Relaxed structures from a DFT study of interstitial C at the threading edge (a-type) dislocation in SiC (P63mc)

They can include metastable forms and reference structures, such as a clean host or a free molecule. Learned potentials proposed many of the starting structures, and made any amorphous part.

The defect in the dipole's cell (C241Si240, charge -1, net moment 1 μB), relaxed in r2SCAN:
481
Lattice="13.9724 -16.1839 0.0157 16.7774 16.1839 -0.0009 0 0 10.0766" pbc="T T T"
Si 7.477 -5.981 0.007
Si 10.494 -5.935 0.008
Si 22.86 -5.686 0.014
Si 2.997 -3.285 0.008
Si 8.886 -3.326 0.012
Si 11.831 -3.196 0.009
Si 24.549 -3.015 0.023
Si 9.931 -0.515 0.005
Si 26.517 -0.383 0.035
Si 29.606 -0.438 0.018
Si 19.104 -0.293 0.021
Si 4.069 2.106 0.014
Si 7.663 2.109 0.023
Si 25.507 2.333 0.012
Si 28.521 2.264 0.012
Si 21.202 5.165 0.009
Si 18.168 10.326 0.002
Si 16.803 13.038 0.004
Si 13.735 13.087 0.004
Si 4.79 -0.785 0.082
Si 7.091 -0.797 0.109
Si 23.372 -0.262 0.114
C 5.941 -3.488 1.85
C 14.878 -13.969 1.902
C 13.519 -11.272 1.899
C 16.648 -11.317 1.908
C 10.465 -11.227 1.891
C 9.004 -8.59 1.886
C 12.045 -8.596 1.894
C 15.116 -8.597 1.9
C 18.23 -8.569 1.904
C 21.33 -8.514 1.909
C 7.474 -6.015 1.879
C 10.489 -5.955 1.89
C 13.513 -5.906 1.896
C 16.586 -5.867 1.896
C 19.718 -5.729 1.903
C 22.847 -5.657 1.914
C 3.009 -3.286 1.889
C 8.879 -3.349 1.889
C 11.822 -3.219 1.896
C 14.84 -3.176 1.896
C 17.927 -3.102 1.895
C 24.581 -3.023 1.916
C 21.167 -2.802 1.9
C 4.657 -0.704 1.928
C 7.25 -0.74 1.945
C 1.84 -0.503 1.877
C 10.005 -0.532 1.885
C 12.939 -0.457 1.888
C 15.93 -0.417 1.89
C 26.598 -0.396 1.916
C 29.618 -0.444 1.903
C 18.916 -0.32 1.88
C 23.627 -0.178 1.909
C 4.142 2.084 1.898
C 7.539 2.07 1.906
C 10.796 2.228 1.893
C 13.9 2.291 1.884
C 16.899 2.337 1.871
C 28.562 2.262 1.895
C 25.576 2.364 1.883
C 19.81 2.471 1.867
C 22.654 2.491 1.866
C 5.837 4.822 1.893
C 8.991 4.907 1.901
C 12.116 4.989 1.892
C 15.185 5.011 1.884
C 24.219 5.032 1.881
C 18.194 5.052 1.878
C 21.197 5.103 1.878
C 22.724 7.633 1.88
C 10.46 7.715 1.895
C 13.569 7.7 1.888
C 16.624 7.688 1.884
C 19.655 7.665 1.879
C 21.191 10.197 1.876
C 18.171 10.308 1.884
C 12.041 10.414 1.891
C 15.135 10.366 1.888
C 16.811 13.019 1.891
C 13.755 13.065 1.894
Si 13.243 -14.861 2.529
Si 11.947 -12.154 2.527
Si 15.039 -12.186 2.524
Si 10.513 -9.48 2.527
Si 13.57 -9.495 2.527
Si 16.674 -9.5 2.526
Si 19.794 -9.497 2.524
Si 8.993 -6.86 2.525
Si 5.94 -6.836 2.524
Si 12.017 -6.833 2.526
Si 15.073 -6.799 2.525
Si 18.188 -6.722 2.525
Si 21.302 -6.635 2.527
Si 4.435 -4.27 2.518
Si 7.438 -4.3 2.519
Si 10.394 -4.203 2.525
Si 13.375 -4.123 2.525
Si 16.445 -4.067 2.523
Si 26.099 -3.97 2.537
Si 19.62 -3.862 2.523
Si 22.862 -3.746 2.54
Si 5.95 -1.794 2.514
Si 8.696 -1.597 2.526
Si 3.179 -1.526 2.534
Si 11.54 -1.432 2.521
Si 14.513 -1.386 2.52
Si 17.546 -1.326 2.514
Si 28.026 -1.339 2.535
Si 24.907 -1.226 2.536
Si 20.683 -0.879 2.516
Si 5.778 0.931 2.464
Si 2.4 1.244 2.506
Si 9.309 1.203 2.505
Si 12.452 1.323 2.514
Si 15.492 1.363 2.515
Si 18.454 1.45 2.501
Si 26.973 1.374 2.528
Si 21.26 1.472 2.5
Si 24.038 1.485 2.512
Si 4.234 3.906 2.5
Si 7.441 3.906 2.5
Si 10.608 4.035 2.51
Si 13.699 4.084 2.514
Si 16.734 4.11 2.512
Si 25.694 4.1 2.523
Si 19.726 4.189 2.515
Si 22.685 4.202 2.516
Si 8.929 6.752 2.513
Si 12.032 6.801 2.516
Si 15.109 6.791 2.517
Si 18.145 6.793 2.518
Si 21.184 6.814 2.523
Si 24.241 6.759 2.522
Si 16.636 9.447 2.52
Si 19.659 9.388 2.522
Si 13.572 9.494 2.518
Si 10.444 9.563 2.515
Si 15.242 12.141 2.521
Si 18.255 12.058 2.523
Si 17.07 14.796 2.519
C 5.939 -1.881 4.331
C 13.293 -14.866 4.43
C 11.968 -12.161 4.424
C 15.055 -12.191 4.425
C 10.52 -9.482 4.417
C 13.574 -9.502 4.423
C 16.676 -9.505 4.428
C 19.794 -9.511 4.434
C 8.994 -6.868 4.408
C 5.936 -6.843 4.404
C 12.013 -6.844 4.417
C 15.064 -6.808 4.425
C 18.181 -6.736 4.433
C 21.298 -6.652 4.435
C 4.428 -4.298 4.39
C 7.439 -4.33 4.394
C 10.388 -4.229 4.407
C 13.35 -4.139 4.419
C 16.419 -4.079 4.426
C 26.115 -3.974 4.44
C 19.602 -3.891 4.437
C 22.848 -3.759 4.447
C 8.719 -1.673 4.405
C 3.218 -1.549 4.408
C 11.501 -1.459 4.416
C 14.468 -1.408 4.416
C 28.059 -1.352 4.432
C 17.511 -1.342 4.41
C 24.938 -1.244 4.438
C 20.691 -1.021 4.45
C 5.708 1.028 4.415
C 2.436 1.247 4.419
C 9.277 1.194 4.422
C 12.401 1.31 4.418
C 15.444 1.346 4.413
C 18.421 1.42 4.4
C 27.027 1.369 4.427
C 21.321 1.476 4.414
C 24.106 1.553 4.418
C 4.236 3.915 4.411
C 7.429 3.881 4.415
C 10.592 4.02 4.414
C 13.676 4.068 4.413
C 16.717 4.089 4.408
C 25.714 4.11 4.418
C 19.728 4.162 4.398
C 22.697 4.233 4.395
C 8.921 6.734 4.417
C 12.022 6.79 4.416
C 15.101 6.779 4.412
C 18.14 6.776 4.405
C 21.179 6.812 4.402
C 24.245 6.766 4.408
C 16.64 9.437 4.409
C 19.654 9.377 4.401
C 13.575 9.486 4.417
C 10.441 9.553 4.421
C 18.271 12.048 4.403
C 15.265 12.131 4.414
C 17.114 14.779 4.415
C 21.707 0.041 4.761
Si 14.902 -13.976 5.05
Si 13.528 -11.283 5.046
Si 16.649 -11.324 5.041
Si 10.474 -11.237 5.049
Si 9.005 -8.598 5.046
Si 12.044 -8.606 5.046
Si 15.113 -8.604 5.044
Si 18.227 -8.579 5.045
Si 21.329 -8.524 5.045
Si 7.469 -6.035 5.044
Si 10.482 -5.972 5.045
Si 13.5 -5.917 5.044
Si 16.574 -5.872 5.046
Si 19.707 -5.744 5.043
Si 22.848 -5.668 5.045
Si 5.936 -3.532 5.05
Si 8.868 -3.406 5.049
Si 3.031 -3.302 5.037
Si 11.794 -3.237 5.043
Si 14.807 -3.186 5.042
Si 17.902 -3.099 5.044
Si 4.768 -0.727 5.004
Si 12.886 -0.474 5.046
Si 15.892 -0.434 5.038
Si 18.924 -0.323 5.025
Si 7.526 2.03 5.037
Si 4.135 2.097 5.023
Si 10.77 2.219 5.037
Si 13.871 2.272 5.039
Si 16.886 2.31 5.04
Si 19.825 2.408 5.034
Si 22.7 2.52 5.04
Si 5.833 4.812 5.03
Si 8.981 4.884 5.027
Si 12.104 4.975 5.032
Si 15.176 4.995 5.035
Si 18.195 5.023 5.035
Si 24.231 5.033 5.043
Si 21.197 5.086 5.035
Si 22.719 7.622 5.042
Si 10.456 7.703 5.032
Si 13.566 7.693 5.035
Si 16.625 7.675 5.037
Si 19.652 7.653 5.039
Si 21.186 10.181 5.042
Si 18.178 10.3 5.038
Si 12.044 10.417 5.037
Si 15.143 10.361 5.038
Si 16.838 13.012 5.039
Si 13.78 13.068 5.039
Si 24.592 -2.997 5.058
Si 21.136 -2.855 5.052
Si 7.225 -0.981 5.087
Si 9.943 -0.552 5.065
Si 1.91 -0.514 5.06
Si 29.659 -0.453 5.058
Si 26.604 -0.394 5.054
Si 23.578 -0.111 5.069
Si 28.589 2.247 5.053
Si 25.607 2.355 5.062
C 14.89 -13.967 6.944
C 13.522 -11.268 6.936
C 16.643 -11.309 6.936
C 10.465 -11.232 6.934
C 9.01 -8.575 6.925
C 12.045 -8.59 6.932
C 15.116 -8.59 6.937
C 18.233 -8.575 6.944
C 21.333 -8.528 6.944
C 7.477 -6.002 6.919
C 10.484 -5.942 6.926
C 13.507 -5.899 6.934
C 16.591 -5.859 6.941
C 19.729 -5.735 6.945
C 22.859 -5.69 6.946
C 5.941 -3.505 6.911
C 3.029 -3.293 6.906
C 8.853 -3.344 6.916
C 11.794 -3.215 6.927
C 14.83 -3.172 6.932
C 17.954 -3.088 6.94
C 5.119 -0.791 6.878
C 6.758 -0.808 6.892
C 2.04 -0.516 6.941
C 9.793 -0.54 6.943
C 12.855 -0.465 6.933
C 15.894 -0.426 6.926
C 26.633 -0.404 6.943
C 29.695 -0.45 6.945
C 18.914 -0.336 6.908
C 4.127 2.11 6.927
C 7.598 2.098 6.934
C 10.807 2.237 6.933
C 13.892 2.287 6.929
C 16.897 2.327 6.925
C 25.569 2.328 6.944
C 28.576 2.257 6.941
C 19.788 2.522 6.9
C 22.668 2.544 6.905
C 5.843 4.805 6.932
C 9.005 4.915 6.922
C 12.121 4.993 6.925
C 15.185 5.013 6.923
C 18.186 5.075 6.915
C 21.198 5.149 6.903
C 24.227 5.058 6.921
C 10.467 7.708 6.928
C 13.571 7.705 6.927
C 16.623 7.702 6.921
C 19.651 7.687 6.915
C 22.726 7.66 6.917
C 21.19 10.209 6.915
C 18.177 10.321 6.918
C 12.044 10.414 6.933
C 15.143 10.377 6.926
C 16.841 13.025 6.922
C 13.773 13.071 6.929
C 24.584 -3.037 6.955
C 21.245 -2.832 6.955
C 23.627 -0.301 6.956
Si 4.565 -2.502 7.548
Si 16.54 -13.112 7.57
Si 13.381 -13.045 7.571
Si 12.008 -10.361 7.568
Si 15.095 -10.391 7.566
Si 18.238 -10.428 7.566
Si 8.982 -10.311 7.568
Si 7.489 -7.718 7.565
Si 10.523 -7.699 7.566
Si 13.567 -7.688 7.565
Si 16.656 -7.674 7.565
Si 19.771 -7.599 7.566
Si 22.871 -7.552 7.567
Si 5.947 -5.19 7.565
Si 8.951 -5.092 7.568
Si 11.955 -5 7.563
Si 15.005 -4.968 7.563
Si 18.106 -4.892 7.562
Si 24.476 -4.832 7.571
Si 21.282 -4.735 7.568
Si 7.324 -2.541 7.57
Si 10.228 -2.323 7.565
Si 13.235 -2.255 7.561
Si 16.299 -2.208 7.56
Si 26.252 -2.17 7.576
Si 19.458 -2.072 7.565
Si 23.073 -2.032 7.583
Si 3.756 0.337 7.569
Si 8.079 0.34 7.586
Si 0.57 0.445 7.563
Si 11.227 0.457 7.568
Si 14.292 0.503 7.561
Si 28.231 0.488 7.577
Si 17.31 0.557 7.559
Si 25.209 0.562 7.598
Si 20.138 0.833 7.562
Si 22.365 0.843 7.571
Si 5.854 2.933 7.569
Si 9.139 3.103 7.556
Si 12.296 3.196 7.557
Si 15.351 3.233 7.557
Si 27.11 3.189 7.577
Si 18.293 3.338 7.556
Si 24.164 3.327 7.571
Si 21.222 3.451 7.557
Si 7.398 5.791 7.552
Si 10.53 5.881 7.552
Si 13.634 5.914 7.554
Si 16.668 5.945 7.555
Si 22.728 5.943 7.563
Si 19.676 5.967 7.56
Si 21.19 8.495 7.561
Si 12.024 8.614 7.555
Si 15.107 8.603 7.557
Si 18.147 8.575 7.558
Si 19.72 11.145 7.558
Si 13.63 11.292 7.558
Si 16.7 11.254 7.557
Si 18.416 13.894 7.558
Si 15.377 13.961 7.558
C 8.972 -10.304 9.449
C 7.493 -7.701 9.445
C 5.953 -5.158 9.436
C 4.509 -2.487 9.43
C 7.382 -2.501 9.439
C 3.568 0.368 9.436
C 8.271 0.379 9.444
C 0.475 0.461 9.446
C 11.332 0.481 9.45
C 17.431 0.581 9.446
C 15.388 3.254 9.444
C 24.127 3.332 9.438
C 18.327 3.351 9.429
C 21.219 3.503 9.422
C 16.68 5.955 9.443
C 19.678 5.99 9.438
C 22.731 5.964 9.44
C 21.196 8.51 9.442
C 18.145 8.585 9.445
C 19.708 11.153 9.447
C 18.368 13.907 9.449
C 16.515 -13.101 9.473
C 13.349 -13.032 9.464
C 15.088 -10.382 9.466
C 18.24 -10.429 9.472
C 12 -10.35 9.459
C 10.526 -7.689 9.454
C 13.572 -7.676 9.461
C 16.662 -7.669 9.466
C 19.77 -7.593 9.471
C 22.873 -7.548 9.475
C 8.969 -5.073 9.452
C 11.972 -4.983 9.459
C 15.024 -4.954 9.461
C 18.119 -4.884 9.463
C 24.465 -4.831 9.474
C 21.281 -4.742 9.477
C 10.278 -2.298 9.454
C 13.285 -2.238 9.457
C 16.346 -2.194 9.46
C 26.202 -2.167 9.478
C 19.506 -2.077 9.466
C 22.993 -2.055 9.497
C 14.377 0.524 9.452
C 28.152 0.501 9.467
C 25.077 0.586 9.468
C 20.418 0.841 9.454
C 22.059 0.85 9.457
C 5.861 2.892 9.467
C 9.171 3.12 9.464
C 12.334 3.214 9.455
C 27.077 3.205 9.456
C 7.4 5.793 9.46
C 10.542 5.892 9.459
C 13.647 5.927 9.451
C 12.025 8.619 9.455
C 15.107 8.612 9.45
C 13.615 11.299 9.454
C 16.686 11.265 9.451
C 15.331 13.97 9.454
Si 14.838 -13.962 10.088
Si 13.503 -11.261 10.086
Si 16.628 -11.304 10.087
Si 10.445 -11.226 10.086
Si 9.003 -8.571 10.084
Si 12.042 -8.584 10.084
Si 15.115 -8.582 10.083
Si 18.234 -8.569 10.082
Si 21.335 -8.518 10.086
Si 13.52 -5.886 10.082
Si 16.604 -5.846 10.079
Si 19.732 -5.731 10.08
Si 5.94 -3.442 10.065
Si 14.867 -3.152 10.082
Si 17.987 -3.068 10.078
Si 21.251 -2.862 10.083
Si 1.906 -0.502 10.072
Si 12.945 -0.445 10.08
Si 15.996 -0.401 10.081
Si 10.862 2.251 10.078
Si 13.949 2.302 10.074
Si 16.957 2.347 10.068
Si 19.85 2.52 10.08
Si 22.602 2.526 10.084
Si 5.844 4.805 10.07
Si 9.022 4.93 10.076
Si 12.143 5.005 10.074
Si 15.207 5.027 10.073
Si 18.209 5.081 10.076
Si 24.208 5.051 10.083
Si 10.475 7.718 10.073
Si 13.577 7.715 10.074
Si 16.629 7.708 10.076
Si 19.657 7.7 10.08
Si 22.73 7.668 10.081
Si 21.195 10.229 10.08
Si 12.035 10.427 10.074
Si 15.132 10.387 10.076

The defect in the dipole's cell (C241Si240, charge +2), relaxed in r2SCAN:
481
Lattice="13.9724 -16.1839 0.0157 16.7774 16.1839 -0.0009 0 0 10.0766" pbc="T T T"
Si 22.861 -5.692 0.013
Si 4.794 -0.782 0.05
Si 26.53 -0.391 0.015
Si 19.102 -0.3 0.01
Si 23.371 -0.27 0.026
Si 4.075 2.113 0.012
Si 7.659 2.119 0.02
Si 9.022 4.934 0.001
Si 7.08 -0.793 0.07
C 5.941 -3.496 1.845
C 23.742 -0.13 1.83
C 14.885 -13.971 1.9
C 13.523 -11.273 1.898
C 16.651 -11.317 1.908
C 10.471 -11.225 1.887
C 9.006 -8.593 1.883
C 12.046 -8.595 1.892
C 15.117 -8.596 1.9
C 18.23 -8.566 1.905
C 21.33 -8.511 1.911
C 7.472 -6.023 1.876
C 10.486 -5.955 1.887
C 13.509 -5.905 1.895
C 16.583 -5.865 1.897
C 19.716 -5.727 1.906
C 22.846 -5.659 1.914
C 8.869 -3.352 1.886
C 3.014 -3.292 1.886
C 11.81 -3.217 1.894
C 14.832 -3.174 1.896
C 17.923 -3.099 1.896
C 24.578 -3.028 1.911
C 21.167 -2.802 1.908
C 4.692 -0.686 1.914
C 7.216 -0.715 1.926
C 1.879 -0.496 1.867
C 9.946 -0.515 1.873
C 12.908 -0.452 1.884
C 15.925 -0.417 1.889
C 26.594 -0.39 1.903
C 29.632 -0.442 1.896
C 18.935 -0.316 1.898
C 4.151 2.086 1.9
C 7.538 2.076 1.906
C 10.794 2.232 1.893
C 13.898 2.289 1.885
C 16.899 2.334 1.87
C 28.568 2.261 1.891
C 25.596 2.374 1.874
C 19.817 2.456 1.872
C 22.662 2.499 1.869
C 5.839 4.827 1.894
C 8.991 4.91 1.902
C 12.116 4.989 1.893
C 15.186 5.009 1.884
C 18.196 5.044 1.876
C 24.223 5.033 1.879
C 21.198 5.101 1.875
C 22.724 7.628 1.877
C 10.46 7.715 1.896
C 13.569 7.699 1.888
C 16.625 7.684 1.883
C 19.654 7.66 1.876
C 21.191 10.189 1.873
C 18.172 10.305 1.882
C 12.041 10.411 1.889
C 15.136 10.365 1.886
C 16.816 13.018 1.887
C 13.756 13.065 1.89
Si 13.256 -14.857 2.528
Si 11.955 -12.15 2.525
Si 15.045 -12.184 2.524
Si 10.518 -9.475 2.525
Si 13.572 -9.494 2.527
Si 16.674 -9.498 2.527
Si 19.793 -9.494 2.527
Si 8.994 -6.863 2.524
Si 5.939 -6.841 2.522
Si 12.016 -6.833 2.526
Si 15.069 -6.8 2.526
Si 18.182 -6.724 2.527
Si 21.299 -6.641 2.53
Si 4.433 -4.286 2.519
Si 7.437 -4.317 2.521
Si 10.389 -4.209 2.526
Si 13.367 -4.125 2.526
Si 16.435 -4.071 2.524
Si 26.107 -3.985 2.535
Si 19.604 -3.878 2.528
Si 22.868 -3.775 2.542
Si 5.949 -1.835 2.539
Si 3.199 -1.552 2.54
Si 8.667 -1.625 2.539
Si 11.515 -1.443 2.525
Si 14.497 -1.391 2.521
Si 17.534 -1.333 2.518
Si 24.954 -1.27 2.539
Si 28.038 -1.348 2.532
Si 20.671 -0.933 2.488
Si 5.798 0.955 2.464
Si 9.302 1.228 2.507
Si 2.414 1.255 2.506
Si 12.444 1.33 2.516
Si 15.483 1.365 2.516
Si 26.992 1.382 2.527
Si 18.44 1.455 2.504
Si 21.272 1.496 2.481
Si 24.071 1.555 2.517
Si 4.238 3.913 2.501
Si 7.441 3.916 2.502
Si 10.607 4.04 2.512
Si 13.696 4.085 2.515
Si 16.729 4.112 2.513
Si 25.706 4.119 2.521
Si 19.727 4.197 2.513
Si 22.688 4.225 2.515
Si 8.929 6.754 2.516
Si 12.032 6.8 2.517
Si 15.109 6.79 2.517
Si 18.144 6.792 2.517
Si 21.183 6.817 2.521
Si 24.244 6.764 2.52
Si 16.636 9.443 2.519
Si 19.657 9.383 2.52
Si 13.575 9.489 2.517
Si 10.447 9.556 2.517
Si 15.247 12.135 2.519
Si 18.255 12.05 2.522
Si 17.085 14.785 2.519
C 5.935 -1.89 4.335
C 13.299 -14.867 4.427
C 11.97 -12.162 4.421
C 15.058 -12.192 4.424
C 10.52 -9.484 4.415
C 13.575 -9.502 4.422
C 16.677 -9.505 4.429
C 19.793 -9.51 4.436
C 8.992 -6.87 4.405
C 5.935 -6.846 4.402
C 12.009 -6.843 4.415
C 15.061 -6.808 4.425
C 18.18 -6.734 4.434
C 21.296 -6.653 4.437
C 4.428 -4.303 4.388
C 7.435 -4.334 4.392
C 10.377 -4.225 4.405
C 13.342 -4.139 4.418
C 16.414 -4.078 4.427
C 26.115 -3.976 4.437
C 19.605 -3.886 4.441
C 22.851 -3.768 4.446
C 8.69 -1.661 4.401
C 3.224 -1.555 4.402
C 11.479 -1.458 4.414
C 14.454 -1.408 4.415
C 28.063 -1.355 4.425
C 17.501 -1.345 4.409
C 24.933 -1.255 4.426
C 5.735 1.012 4.417
C 2.445 1.246 4.417
C 9.273 1.204 4.422
C 12.395 1.312 4.419
C 15.438 1.346 4.413
C 18.41 1.425 4.399
C 27.03 1.368 4.422
C 21.323 1.459 4.434
C 24.106 1.552 4.411
C 4.241 3.912 4.412
C 7.431 3.887 4.415
C 10.591 4.023 4.415
C 13.675 4.068 4.414
C 16.715 4.089 4.409
C 25.715 4.109 4.415
C 19.73 4.161 4.395
C 22.696 4.23 4.393
C 8.921 6.735 4.419
C 12.022 6.79 4.417
C 15.101 6.778 4.412
C 18.14 6.773 4.403
C 21.179 6.81 4.399
C 24.245 6.764 4.405
C 16.64 9.435 4.407
C 19.653 9.374 4.398
C 13.575 9.485 4.416
C 10.441 9.551 4.422
C 18.272 12.044 4.4
C 15.267 12.13 4.411
C 17.122 14.776 4.41
C 20.704 -1.014 4.477
C 21.666 0.042 4.671
Si 13.532 -11.28 5.045
Si 16.652 -11.323 5.042
Si 10.481 -11.233 5.048
Si 9.007 -8.598 5.044
Si 12.046 -8.605 5.045
Si 15.113 -8.604 5.045
Si 18.226 -8.58 5.047
Si 21.328 -8.529 5.048
Si 7.469 -6.04 5.044
Si 10.479 -5.972 5.044
Si 13.496 -5.919 5.045
Si 16.57 -5.874 5.048
Si 19.706 -5.752 5.048
Si 22.848 -5.688 5.05
Si 3.031 -3.311 5.039
Si 11.785 -3.238 5.044
Si 14.798 -3.188 5.043
Si 17.894 -3.105 5.049
Si 4.762 -0.723 5.009
Si 12.869 -0.47 5.045
Si 15.87 -0.431 5.041
Si 18.875 -0.304 5.026
Si 7.54 2.049 5.042
Si 4.141 2.1 5.028
Si 10.769 2.226 5.04
Si 13.862 2.276 5.041
Si 16.867 2.318 5.044
Si 19.796 2.422 5.032
Si 22.713 2.533 5.046
Si 5.835 4.815 5.033
Si 8.983 4.889 5.029
Si 12.103 4.977 5.035
Si 15.171 4.997 5.037
Si 18.189 5.027 5.036
Si 24.236 5.039 5.043
Si 21.196 5.092 5.036
Si 22.72 7.622 5.04
Si 10.457 7.698 5.034
Si 13.565 7.691 5.036
Si 16.623 7.673 5.036
Si 19.651 7.652 5.038
Si 21.186 10.175 5.041
Si 18.178 10.296 5.037
Si 12.046 10.409 5.038
Si 15.144 10.357 5.037
Si 16.841 13.007 5.037
Si 13.785 13.062 5.037
Si 14.909 -13.973 5.05
Si 5.935 -3.542 5.057
Si 8.857 -3.401 5.051
Si 24.593 -3.018 5.059
Si 21.156 -2.894 5.059
Si 7.2 -0.927 5.081
Si 1.915 -0.51 5.057
Si 9.926 -0.54 5.063
Si 29.67 -0.451 5.055
Si 26.624 -0.389 5.051
Si 23.618 -0.11 5.065
Si 28.6 2.252 5.051
Si 25.621 2.363 5.059
C 14.893 -13.968 6.943
C 13.524 -11.268 6.934
C 16.645 -11.308 6.937
C 10.466 -11.233 6.931
C 9.011 -8.575 6.923
C 12.044 -8.59 6.931
C 15.116 -8.59 6.937
C 18.233 -8.574 6.945
C 21.333 -8.528 6.947
C 7.476 -6.002 6.917
C 10.481 -5.94 6.925
C 13.504 -5.898 6.933
C 16.589 -5.859 6.942
C 19.728 -5.735 6.949
C 22.857 -5.693 6.95
C 5.938 -3.506 6.911
C 3.028 -3.296 6.904
C 8.848 -3.34 6.913
C 11.787 -3.214 6.926
C 14.823 -3.172 6.932
C 17.95 -3.089 6.942
C 5.114 -0.79 6.876
C 6.749 -0.803 6.893
C 2.042 -0.517 6.935
C 9.783 -0.535 6.938
C 12.846 -0.464 6.931
C 29.696 -0.452 6.94
C 15.887 -0.428 6.928
C 26.628 -0.407 6.936
C 18.914 -0.342 6.899
C 23.601 -0.299 6.933
C 4.131 2.111 6.927
C 7.598 2.104 6.934
C 10.805 2.24 6.934
C 13.89 2.287 6.93
C 16.897 2.325 6.928
C 25.568 2.329 6.939
C 28.578 2.256 6.938
C 19.792 2.522 6.891
C 22.668 2.551 6.902
C 5.844 4.807 6.933
C 9.005 4.918 6.924
C 12.121 4.993 6.927
C 15.184 5.012 6.924
C 18.186 5.073 6.914
C 24.228 5.06 6.92
C 21.198 5.152 6.902
C 10.467 7.708 6.93
C 13.571 7.704 6.927
C 16.623 7.7 6.919
C 19.651 7.687 6.913
C 22.727 7.66 6.915
C 21.189 10.208 6.913
C 18.177 10.319 6.916
C 12.043 10.414 6.932
C 15.143 10.376 6.924
C 16.841 13.023 6.919
C 13.773 13.069 6.926
C 24.581 -3.038 6.951
C 21.245 -2.836 6.954
Si 4.561 -2.505 7.543
Si 16.544 -13.108 7.57
Si 13.388 -13.042 7.57
Si 12.013 -10.358 7.566
Si 15.097 -10.389 7.566
Si 18.239 -10.426 7.568
Si 8.986 -10.307 7.566
Si 7.49 -7.718 7.563
Si 10.524 -7.697 7.564
Si 13.567 -7.688 7.565
Si 16.655 -7.676 7.566
Si 19.769 -7.604 7.569
Si 22.87 -7.559 7.57
Si 5.947 -5.193 7.564
Si 8.949 -5.091 7.565
Si 11.952 -5 7.562
Si 15 -4.97 7.563
Si 18.101 -4.898 7.564
Si 21.28 -4.75 7.571
Si 24.476 -4.841 7.57
Si 7.321 -2.537 7.561
Si 10.223 -2.321 7.561
Si 13.228 -2.255 7.56
Si 16.289 -2.212 7.561
Si 26.255 -2.178 7.57
Si 19.45 -2.083 7.563
Si 23.061 -2.052 7.566
Si 3.753 0.342 7.564
Si 8.073 0.348 7.578
Si 0.574 0.447 7.558
Si 11.219 0.461 7.564
Si 14.28 0.505 7.562
Si 28.238 0.49 7.571
Si 17.296 0.556 7.56
Si 25.212 0.566 7.577
Si 20.119 0.836 7.551
Si 22.363 0.862 7.561
Si 5.856 2.939 7.569
Si 9.14 3.11 7.558
Si 12.293 3.2 7.559
Si 15.344 3.235 7.56
Si 27.119 3.193 7.572
Si 18.287 3.341 7.554
Si 24.17 3.337 7.569
Si 21.22 3.462 7.554
Si 7.398 5.792 7.554
Si 10.53 5.881 7.554
Si 13.632 5.915 7.556
Si 16.665 5.946 7.556
Si 22.729 5.948 7.561
Si 19.673 5.971 7.559
Si 21.189 8.495 7.559
Si 12.024 8.61 7.555
Si 15.106 8.601 7.556
Si 18.146 8.574 7.556
Si 19.719 11.141 7.556
Si 13.631 11.287 7.555
Si 16.7 11.251 7.555
Si 18.415 13.892 7.553
Si 15.379 13.958 7.554
C 8.974 -10.305 9.447
C 7.493 -7.702 9.442
C 5.952 -5.16 9.435
C 4.508 -2.488 9.426
C 7.378 -2.499 9.434
C 3.567 0.372 9.431
C 8.266 0.387 9.436
C 0.478 0.46 9.443
C 11.323 0.484 9.448
C 20.415 0.838 9.438
C 22.054 0.856 9.441
C 15.387 3.251 9.446
C 18.328 3.346 9.429
C 24.129 3.331 9.436
C 21.219 3.502 9.421
C 16.68 5.952 9.443
C 19.678 5.987 9.436
C 22.732 5.962 9.438
C 21.196 8.507 9.439
C 15.108 8.61 9.449
C 18.145 8.583 9.443
C 19.709 11.151 9.445
C 16.687 11.264 9.449
C 18.369 13.908 9.445
C 16.519 -13.1 9.473
C 13.352 -13.033 9.463
C 12.001 -10.35 9.457
C 15.089 -10.382 9.466
C 18.241 -10.426 9.474
C 10.526 -7.688 9.452
C 13.571 -7.676 9.461
C 16.661 -7.668 9.466
C 19.77 -7.59 9.474
C 22.872 -7.546 9.478
C 8.966 -5.072 9.45
C 11.968 -4.981 9.458
C 15.021 -4.953 9.461
C 18.116 -4.884 9.464
C 24.464 -4.832 9.472
C 21.28 -4.739 9.482
C 10.271 -2.293 9.452
C 13.278 -2.236 9.457
C 16.341 -2.195 9.461
C 26.204 -2.171 9.472
C 19.504 -2.078 9.466
C 22.992 -2.057 9.485
C 14.371 0.522 9.453
C 28.152 0.499 9.462
C 17.433 0.572 9.452
C 25.077 0.58 9.458
C 5.862 2.895 9.467
C 9.169 3.124 9.465
C 12.333 3.215 9.457
C 27.081 3.203 9.451
C 7.401 5.796 9.462
C 10.543 5.894 9.46
C 13.648 5.925 9.452
C 12.025 8.618 9.455
C 13.616 11.297 9.452
C 15.332 13.969 9.45
Si 14.845 -13.96 10.086
Si 13.507 -11.259 10.085
Si 16.63 -11.3 10.088
Si 10.45 -11.222 10.082
Si 9.005 -8.569 10.082
Si 12.043 -8.582 10.083
Si 15.114 -8.582 10.083
Si 18.232 -8.568 10.084
Si 21.333 -8.518 10.088
Si 7.477 -5.983 10.08
Si 10.493 -5.934 10.082
Si 13.517 -5.886 10.082
Si 16.598 -5.848 10.08
Si 19.725 -5.735 10.082
Si 5.939 -3.445 10.056
Si 2.996 -3.289 10.078
Si 8.882 -3.326 10.08
Si 11.825 -3.195 10.081
Si 14.858 -3.155 10.081
Si 17.975 -3.075 10.076
Si 24.556 -3.027 10.088
Si 21.241 -2.87 10.074
Si 1.914 -0.501 10.058
Si 9.915 -0.509 10.063
Si 12.931 -0.445 10.074
Si 15.984 -0.407 10.079
Si 29.615 -0.44 10.085
Si 10.858 2.256 10.077
Si 13.944 2.303 10.075
Si 16.95 2.347 10.068
Si 25.517 2.342 10.076
Si 28.529 2.265 10.083
Si 19.848 2.522 10.069
Si 22.605 2.537 10.072
Si 5.844 4.811 10.071
Si 12.143 5.007 10.076
Si 15.205 5.027 10.073
Si 18.207 5.083 10.074
Si 24.212 5.059 10.08
Si 21.201 5.172 10.081
Si 10.476 7.717 10.074
Si 13.578 7.714 10.074
Si 16.629 7.707 10.075
Si 19.656 7.701 10.077
Si 22.731 7.67 10.078
Si 21.194 10.226 10.077
Si 18.168 10.324 10.076
Si 12.039 10.421 10.071
Si 15.134 10.384 10.074
Si 16.806 13.035 10.075
Si 13.742 13.08 10.075
